Computed values

Formula; Symmetry; Method; Result
Sc2Se2S; C2/m; DFT (r2SCAN); "electron occupation of the 3d subshell per scandium atom 1.6; electron occupation of the 4p subshell per selenium atom 4.7; selenium 4p band centre (filled states only, valence band top at zero) -2.22 eV; electron occupation of the 3p subshell per sulfur atom 4.8; sulfur 3p band centre (filled states only, valence band top at zero) -2.63 eV"
RbIn3Cr2O8(OH)6; R-3m; DFT (r2SCAN); "electron occupation of the 3d subshell per chromium atom 3.9; chromium 3d band centre (filled states only, valence band top at zero) -3.57 eV; electron occupation of the 2p subshell per oxygen atom 4.8; oxygen 2p band centre (filled states only, valence band top at zero) -2.19 eV; electron occupation of the 1s subshell per hydrogen atom 0.3; hydrogen 1s band centre (filled states only, valence band top at zero) -5.21 eV"
K2SeO4; Fddd; DFT (r2SCAN); "electron occupation of the 3p subshell per potassium atom 6.0; potassium 3p band centre (filled states only, valence band top at zero) -10.94 eV; electron occupation of the 4p subshell per selenium atom 1.4; selenium 4p band centre (filled states only, valence band top at zero) -4.73 eV; electron occupation of the 2p subshell per oxygen atom 5.0; oxygen 2p band centre (filled states only, valence band top at zero) -1.66 eV"
La3Mg7Ir4; C2/m; DFT (r2SCAN); "electron occupation of the 5d subshell per lanthanum atom 2.5; DOS-weighted average of E − EF over occupied La 5d states -2.51 eV; electron occupation of the 4f subshell per lanthanum atom 0.2; DOS-weighted average of E − EF over occupied La 4f states -1.75 eV; electron occupation of the 5d subshell per iridium atom 8.5; DOS-weighted average of E − EF over occupied Ir 5d states -2.32 eV"
K6AgF12; R-3; DFT (r2SCAN); "electron occupation of the 3p subshell per potassium atom 6.0; potassium 3p band centre (filled states only, valence band top at zero) -10.73 eV; electron occupation of the 4d subshell per silver atom 8.9; silver 4d band centre (filled states only, valence band top at zero) -3.39 eV; electron occupation of the 2p subshell per fluorine atom 5.6; fluorine 2p band centre (filled states only, valence band top at zero) -2.41 eV"
Ba2BiSb; Amm2, orthorhombic; r2SCAN+rVV10; "electron occupation of the 5s subshell per antimony atom 1.8; DOS-weighted average of E − EF over occupied Sb 5s states -8.81 eV; electron occupation of the 5p subshell per antimony atom 4.4; DOS-weighted average of E − EF over occupied Sb 5p states -1.99 eV"
PtAuIn; Pmc21; DFT (r2SCAN); "electron occupation of the 5d subshell per platinum atom 9.1; DOS-weighted average of E − EF over occupied Pt 5d states -3.58 eV; electron occupation of the 5d subshell per gold atom 9.7; DOS-weighted average of E − EF over occupied Au 5d states -4.43 eV; electron occupation of the 5s subshell per indium atom 1.3; DOS-weighted average of E − EF over occupied In 5s states -6.02 eV"
wurtzite manganese(II) oxide; -; r2SCAN+U; "electron occupation of the 3d subshell per manganese atom 5.2; manganese 3d band centre (filled states only, valence band top at zero) -2.49 eV; electron occupation of the 2p subshell per oxygen atom 5.3; oxygen 2p band centre (filled states only, valence band top at zero) -3.79 eV"
Pd6ZnZr; P4/mmm, tetragonal; DFT (r2SCAN); "electron occupation of the 4d subshell per zirconium atom 2.8; DOS-weighted average of E − EF over occupied Zr 4d states -3.03 eV; electron occupation of the 4d subshell per palladium atom 9.4; DOS-weighted average of E − EF over occupied Pd 4d states -2.75 eV; electron occupation of the 3d subshell per zinc atom 10; DOS-weighted average of E − EF over occupied Zn 3d states -6.95 eV"
CP2Ti6; C2/m, monoclinic; DFT (r2SCAN); "electron occupation of the 3d subshell per titanium atom 3.0; DOS-weighted average of E − EF over occupied Ti 3d states -1.88 eV; electron occupation of the 2p subshell per carbon atom 3.4; DOS-weighted average of E − EF over occupied C 2p states -3.51 eV; electron occupation of the 3p subshell per phosphorus atom 3.9; DOS-weighted average of E − EF over occupied P 3p states -4.30 eV"
LaPPd2Pt; P4/nmm, tetragonal; DFT (r2SCAN); "electron occupation of the 5d subshell per lanthanum atom 1.9; DOS-weighted average of E − EF over occupied La 5d states -3.48 eV; electron occupation of the 4f subshell per lanthanum atom 0.2; DOS-weighted average of E − EF over occupied La 4f states -2.56 eV; electron occupation of the 4d subshell per palladium atom 9.2; DOS-weighted average of E − EF over occupied Pd 4d states -3.28 eV"
CrTa2W; P4/mmm, tetragonal; DFT (r2SCAN); "electron occupation of the 5d subshell per tantalum atom 4.0; DOS-weighted average of E − EF over occupied Ta 5d states -2.16 eV; electron occupation of the 5d subshell per tungsten atom 5.0; DOS-weighted average of E − EF over occupied W 5d states -2.15 eV; electron occupation of the 3d subshell per chromium atom 5.2; DOS-weighted average of E − EF over occupied Cr 3d states -1.46 eV"
C2H4BrN3; P21/c, monoclinic; r2SCAN+rVV10; "electron occupation of the 4p subshell per bromine atom 5.7; bromine 4p band centre (filled states only, valence band top at zero) -0.30 eV"
GeI6K2O18; R-3, rhombohedral; DFT (r2SCAN); "electron occupation of the 5p subshell per iodine atom 2.2; iodine 5p band centre (filled states only, valence band top at zero) -5.01 eV; electron occupation of the 2p subshell per oxygen atom 4.9; oxygen 2p band centre (filled states only, valence band top at zero) -2.28 eV"
C11H14N2O5; P21, monoclinic; r2SCAN+rVV10; "electron occupation of the 2p subshell per nitrogen atom 3.6; nitrogen 2p band centre (filled states only, valence band top at zero) -5.87 eV"
Au12In3Sn; Pmm2, orthorhombic; DFT (r2SCAN); "electron occupation of the 5d subshell per gold atom 9.7; DOS-weighted average of E − EF over occupied Au 5d states -4.63 eV; electron occupation of the 5s subshell per indium atom 1.3; DOS-weighted average of E − EF over occupied In 5s states -6.24 eV; electron occupation of the 5p subshell per indium atom 2.4; DOS-weighted average of E − EF over occupied In 5p states -4.16 eV"